Within r²SCAN molecular dynamics, the recoil ejection of SiCl from the surface of Cl-modified Si(100) (5.1 Cl atoms/nm² added to the clean p(2×2) buckled-dimer surface) (SiCl group with 3 Si–Si bonds to the solid and its Si at 1.94 Å below the outermost atom, launched as a whole with 9.406 eV along the outward normal, 1.18 nm² surface cell, T = 0 K, single trajectory) is found to have a normal component of the SiCl kinetic energy after 9.77 fs of 8.44 eV, a normal component of the SiCl kinetic energy after 20.33 fs of 6.35 eV, a normal component of the SiCl kinetic energy after 34.08 fs of 3.98 eV, a normal component of the SiCl kinetic energy after 48.19 fs of 2.84 eV, a normal component of the SiCl kinetic energy after 69.14 fs of 1.91 eV and a normal component of the SiCl kinetic energy after 91.56 fs of 1.26 eV.
The recoil ejection of SiCl from the surface of Cl-covered Si₀.₅Ge₀.₅(100)(2×1) (two Cl per dimer, one on each atom) (SiCl launched as a whole with 7.69 eV along the outward normal, its Si having 3 bonds to surface Ge and lying 2.03 Å below the outermost atom, 1.22 nm² surface cell, T = 0 K, single trajectory) was studied in r²SCAN molecular dynamics, where its normal component of the SiCl kinetic energy after 12.38 fs equals 6.56 eV, its normal component of the SiCl kinetic energy after 24.25 fs equals 4.62 eV, its normal component of the SiCl kinetic energy after 37.85 fs equals 3.06 eV, its normal component of the SiCl kinetic energy after 54.86 fs equals 2.27 eV, its normal component of the SiCl kinetic energy after 74.87 fs equals 1.85 eV and its normal component of the SiCl kinetic energy after 98.87 fs equals 1.47 eV.